Simulation summary

Within r2SCAN+rVV10, Co diffusion along the coherent interface of Cu(111) with two sheets of h-BN (domain-matched at 1:1 surface unit cells, 0° twist, BN carrying strains of 0.7% and 0.7%) (remark: the same calculation in r2SCAN missed its lab check; an idealized interface) is found to have a migration barrier of the pair of substitutional Co and a vacancy on Cu sites (along [-101]) of 0.82 eV, a migration barrier of the pair of substitutional Co and a vacancy on Cu sites (along [1-21]) of 0.82 eV, a migration barrier of the Co interstitial or interstitialcy (along [-101]) of 0.48 eV and a migration barrier of the Co interstitial or interstitialcy (along [1-21]) of 0.48 eV.